First-principles data

When a free pair of neutral oxygen and platinum atoms (energy: CM frame, scattering: classical, potential: repulsive part, state: lowest found) is calculated with scalar-relativistic ωB97M-V (remark: not checked against measurements), the transport cross-section σtr at E = 100 eV is 2.86 Å², the transport cross-section σtr at E = 300 eV is 1.79 Å², the transport cross-section σtr at E = 1000 eV is 0.955 Å² and the transport cross-section σtr at E = 3000 eV is 0.466 Å².
We ran scalar-relativistic Hartree-Fock on a free pair of neutral carbon and barium atoms (energy: CM frame, scattering: classical, potential: repulsive part, state: lowest found) (remark: not checked against measurements) and found that its transport cross-section σtr at E = 100 eV is 3.10 Å², its transport cross-section σtr at E = 300 eV is 1.76 Å², its transport cross-section σtr at E = 1000 eV is 0.816 Å² and its transport cross-section σtr at E = 3000 eV is 0.354 Å².
When a free pair of neutral helium and lutetium atoms (energy: CM frame, scattering: classical, potential: repulsive part, state: lowest found) is calculated with scalar-relativistic ωB97M-V (remark: not checked against measurements), the transport cross-section σtr at E = 100 eV is 1.72 Å², the transport cross-section σtr at E = 300 eV is 0.881 Å², the transport cross-section σtr at E = 1000 eV is 0.377 Å² and the transport cross-section σtr at E = 3000 eV is 0.153 Å².
When a free pair of neutral silicon and iron atoms (energy: CM frame, scattering: classical, potential: repulsive part, state: lowest found) is calculated with scalar-relativistic ωB97M-V (remark: not checked against measurements), the transport cross-section σtr at E = 100 eV is 2.88 Å², the transport cross-section σtr at E = 300 eV is 1.74 Å², the transport cross-section σtr at E = 1000 eV is 0.841 Å² and the transport cross-section σtr at E = 3000 eV is 0.384 Å².
We ran scalar-relativistic PBE0 on a free pair of neutral nickel and zinc atoms (energy: CM frame, scattering: classical, potential: repulsive part, state: lowest found) (remark: not checked against measurements) and found that its transport cross-section σtr at E = 100 eV is 3.50 Å², its transport cross-section σtr at E = 300 eV is 2.18 Å², its transport cross-section σtr at E = 1000 eV is 1.15 Å² and its transport cross-section σtr at E = 3000 eV is 0.590 Å².
We ran scalar-relativistic LDA on a free pair of neutral antimony and tungsten atoms (energy: CM frame, scattering: classical, potential: repulsive part, state: lowest found) (remark: not checked against measurements) and found that its transport cross-section σtr at E = 100 eV is 5.58 Å², its transport cross-section σtr at E = 300 eV is 3.62 Å², its transport cross-section σtr at E = 1000 eV is 2.08 Å² and its transport cross-section σtr at E = 3000 eV is 1.17 Å².
When a free pair of neutral nitrogen and neon atoms (energy: CM frame, scattering: classical, potential: repulsive part, state: lowest found) is calculated with scalar-relativistic Hartree-Fock (remark: not checked against measurements), the transport cross-section σtr at E = 100 eV is 1.45 Å², the transport cross-section σtr at E = 300 eV is 0.769 Å², the transport cross-section σtr at E = 1000 eV is 0.323 Å² and the transport cross-section σtr at E = 3000 eV is 0.111 Å².
We ran scalar-relativistic ωB97M-V on a free pair of neutral arsenic and gold atoms (energy: CM frame, scattering: classical, potential: repulsive part, state: lowest found) (remark: not checked against measurements) and found that its transport cross-section σtr at E = 100 eV is 4.80 Å², its transport cross-section σtr at E = 300 eV is 3.17 Å², its transport cross-section σtr at E = 1000 eV is 1.80 Å² and its transport cross-section σtr at E = 3000 eV is 0.994 Å².
When an isolated pair of neutral F and K atoms (lowest electronic state found, classical scattering by the repulsive part of the potential, by centre-of-mass energy) is calculated with scalar-relativistic MP2 (remark: not checked against measurements), the transport cross-section σtr at E = 100 eV is 2.22 Å², the transport cross-section σtr at E = 300 eV is 1.28 Å², the transport cross-section σtr at E = 1000 eV is 0.595 Å² and the transport cross-section σtr at E = 3000 eV is 0.237 Å².
When a free pair of neutral arsenic and bromine atoms (energy: CM frame, scattering: classical, potential: repulsive part, state: lowest found) is calculated with scalar-relativistic MP2 (remark: not checked against measurements), the transport cross-section σtr at E = 100 eV is 4.22 Å², the transport cross-section σtr at E = 300 eV is 2.57 Å² and the transport cross-section σtr at E = 1000 eV is 1.41 Å².
We ran scalar-relativistic PBE0 on a free pair of neutral selenium and tantalum atoms (energy: CM frame, scattering: classical, potential: repulsive part, state: lowest found) (remark: not checked against measurements) and found that its transport cross-section σtr at E = 100 eV is 4.79 Å², its transport cross-section σtr at E = 300 eV is 3.05 Å², its transport cross-section σtr at E = 1000 eV is 1.71 Å² and its transport cross-section σtr at E = 3000 eV is 0.960 Å².
We ran scalar-relativistic CCSD(T) on an isolated pair of neutral P and Ni atoms (lowest electronic state found, classical scattering by the repulsive part of the potential, by centre-of-mass energy) (remark: not checked against measurements; less sure, as one determinant describes the pair poorly) and found that its transport cross-section σtr at E = 100 eV is 2.81 Å², its transport cross-section σtr at E = 300 eV is 1.75 Å², its transport cross-section σtr at E = 1000 eV is 0.894 Å² and its transport cross-section σtr at E = 3000 eV is 0.418 Å².
We ran scalar-relativistic ωB97M-V on a free pair of neutral nitrogen and barium atoms (energy: CM frame, scattering: classical, potential: repulsive part, state: lowest found) (remark: not checked against measurements) and found that its transport cross-section σtr at E = 100 eV is 3.08 Å², its transport cross-section σtr at E = 300 eV is 1.83 Å², its transport cross-section σtr at E = 1000 eV is 0.874 Å² and its transport cross-section σtr at E = 3000 eV is 0.393 Å².
We ran scalar-relativistic MP2 on a free pair of neutral gallium and tellurium atoms (energy: CM frame, scattering: classical, potential: repulsive part, state: lowest found) (remark: not checked against measurements) and found that its transport cross-section σtr at E = 100 eV is 4.53 Å² and its transport cross-section σtr at E = 300 eV is 2.91 Å².
We ran scalar-relativistic Hartree-Fock on an isolated pair of neutral Rb and Ba atoms (lowest electronic state found, classical scattering by the repulsive part of the potential, by centre-of-mass energy) (remark: not checked against measurements) and found that its transport cross-section σtr at E = 100 eV is 6.33 Å², its transport cross-section σtr at E = 300 eV is 3.70 Å², its transport cross-section σtr at E = 1000 eV is 1.91 Å² and its transport cross-section σtr at E = 3000 eV is 1.00 Å².
When a free pair of neutral lanthanum and thallium atoms (energy: CM frame, scattering: classical, potential: repulsive part, state: lowest found) is calculated with scalar-relativistic MP2 (remark: not checked against measurements), the transport cross-section σtr at E = 100 eV is 6.26 Å² and the transport cross-section σtr at E = 300 eV is 4.02 Å².
When a free pair of neutral yttrium and lanthanum atoms (energy: CM frame, scattering: classical, potential: repulsive part, state: lowest found) is calculated with scalar-relativistic PBE0 (remark: not checked against measurements), the transport cross-section σtr at E = 100 eV is 5.68 Å², the transport cross-section σtr at E = 300 eV is 3.56 Å², the transport cross-section σtr at E = 1000 eV is 1.91 Å² and the transport cross-section σtr at E = 3000 eV is 1.02 Å².
We ran scalar-relativistic LDA on a free pair of neutral vanadium and tellurium atoms (energy: CM frame, scattering: classical, potential: repulsive part, state: lowest found) (remark: not checked against measurements) and found that its transport cross-section σtr at E = 100 eV is 4.60 Å², its transport cross-section σtr at E = 300 eV is 2.84 Å², its transport cross-section σtr at E = 1000 eV is 1.46 Å² and its transport cross-section σtr at E = 3000 eV is 0.759 Å².
When a free pair of neutral rubidium and cadmium atoms (energy: CM frame, scattering: classical, potential: repulsive part, state: lowest found) is calculated with scalar-relativistic ωB97M-V (remark: not checked against measurements), the transport cross-section σtr at E = 100 eV is 5.03 Å², the transport cross-section σtr at E = 300 eV is 3.14 Å², the transport cross-section σtr at E = 1000 eV is 1.77 Å² and the transport cross-section σtr at E = 3000 eV is 0.924 Å².
When a free pair of neutral boron and rubidium atoms (energy: CM frame, scattering: classical, potential: repulsive part, state: lowest found) is calculated with scalar-relativistic r2SCAN (remark: not checked against measurements), the transport cross-section σtr at E = 100 eV is 2.55 Å², the transport cross-section σtr at E = 300 eV is 1.35 Å², the transport cross-section σtr at E = 1000 eV is 0.582 Å² and the transport cross-section σtr at E = 3000 eV is 0.236 Å².
We ran scalar-relativistic PBE0 on an isolated pair of neutral Mg and S atoms (lowest electronic state found, classical scattering by the repulsive part of the potential, by centre-of-mass energy) (remark: not checked against measurements) and found that its transport cross-section σtr at E = 100 eV is 2.68 Å², its transport cross-section σtr at E = 300 eV is 1.43 Å², its transport cross-section σtr at E = 1000 eV is 0.663 Å² and its transport cross-section σtr at E = 3000 eV is 0.263 Å².
When a free pair of neutral iodine and mercury atoms (energy: CM frame, scattering: classical, potential: repulsive part, state: lowest found) is calculated with scalar-relativistic LDA (remark: not checked against measurements), the transport cross-section σtr at E = 100 eV is 5.90 Å², the transport cross-section σtr at E = 300 eV is 3.92 Å², the transport cross-section σtr at E = 1000 eV is 2.30 Å² and the transport cross-section σtr at E = 3000 eV is 1.29 Å².
When a free pair of neutral calcium and hafnium atoms (energy: CM frame, scattering: classical, potential: repulsive part, state: lowest found) is calculated with scalar-relativistic CCSD(T) (remark: not checked against measurements), the transport cross-section σtr at E = 100 eV is 4.29 Å², the transport cross-section σtr at E = 300 eV is 2.62 Å² and the transport cross-section σtr at E = 1000 eV is 1.42 Å².
We ran scalar-relativistic ωB97M-V on a free pair of neutral rubidium and zirconium atoms (energy: CM frame, scattering: classical, potential: repulsive part, state: lowest found) (remark: not checked against measurements) and found that its transport cross-section σtr at E = 100 eV is 5.12 Å², its transport cross-section σtr at E = 300 eV is 3.11 Å², its transport cross-section σtr at E = 1000 eV is 1.61 Å² and its transport cross-section σtr at E = 3000 eV is 0.838 Å².
When an isolated pair of neutral Au and Tl atoms (lowest electronic state found, classical scattering by the repulsive part of the potential, by centre-of-mass energy) is calculated with scalar-relativistic ωB97M-V (remark: not checked against measurements), the transport cross-section σtr at E = 100 eV is 6.21 Å², the transport cross-section σtr at E = 300 eV is 4.12 Å², the transport cross-section σtr at E = 1000 eV is 2.42 Å² and the transport cross-section σtr at E = 3000 eV is 1.39 Å².
We ran scalar-relativistic CCSD(T) on an isolated pair of neutral N and In atoms (lowest electronic state found, classical scattering by the repulsive part of the potential, by centre-of-mass energy) (remark: not checked against measurements) and found that its transport cross-section σtr at E = 100 eV is 2.80 Å², its transport cross-section σtr at E = 300 eV is 1.63 Å², its transport cross-section σtr at E = 1000 eV is 0.812 Å² and its transport cross-section σtr at E = 3000 eV is 0.363 Å².
We ran scalar-relativistic CCSD(T) on a free pair of neutral carbon and cadmium atoms (energy: CM frame, scattering: classical, potential: repulsive part, state: lowest found) (remark: not checked against measurements) and found that its transport cross-section σtr at E = 100 eV is 2.60 Å², its transport cross-section σtr at E = 300 eV is 1.50 Å², its transport cross-section σtr at E = 1000 eV is 0.735 Å² and its transport cross-section σtr at E = 3000 eV is 0.320 Å².
When a free pair of neutral palladium and antimony atoms (energy: CM frame, scattering: classical, potential: repulsive part, state: lowest found) is calculated with scalar-relativistic CCSD(T) (remark: not checked against measurements), the transport cross-section σtr at E = 100 eV is 5.33 Å² and the transport cross-section σtr at E = 300 eV is 3.51 Å².
We ran scalar-relativistic CCSD(T) on a free pair of neutral sodium and cobalt atoms (energy: CM frame, scattering: classical, potential: repulsive part, state: lowest found) (remark: not checked against measurements) and found that its transport cross-section σtr at E = 100 eV is 2.69 Å², its transport cross-section σtr at E = 300 eV is 1.53 Å² and its transport cross-section σtr at E = 1000 eV is 0.714 Å².
When an isolated pair of neutral H and F atoms (lowest electronic state found, classical scattering by the repulsive part of the potential, by centre-of-mass energy) is calculated with scalar-relativistic MP2 (remark: not checked against measurements), the transport cross-section σtr at E = 100 eV is 0.362 Å², the transport cross-section σtr at E = 300 eV is 0.156 Å² and the transport cross-section σtr at E = 1000 eV is 0.0423 Å².
We ran scalar-relativistic CCSD(T) on a free pair of neutral neon and silicon atoms (energy: CM frame, scattering: classical, potential: repulsive part, state: lowest found) (remark: not checked against measurements) and found that its transport cross-section σtr at E = 100 eV is 2.20 Å², its transport cross-section σtr at E = 300 eV is 1.27 Å², its transport cross-section σtr at E = 1000 eV is 0.519 Å² and its transport cross-section σtr at E = 3000 eV is 0.207 Å².
We ran scalar-relativistic Hartree-Fock on an isolated pair of neutral Mg and Ag atoms (lowest electronic state found, classical scattering by the repulsive part of the potential, by centre-of-mass energy) (remark: not checked against measurements) and found that its transport cross-section σtr at E = 100 eV is 3.66 Å², its transport cross-section σtr at E = 300 eV is 2.18 Å², its transport cross-section σtr at E = 1000 eV is 1.07 Å² and its transport cross-section σtr at E = 3000 eV is 0.511 Å².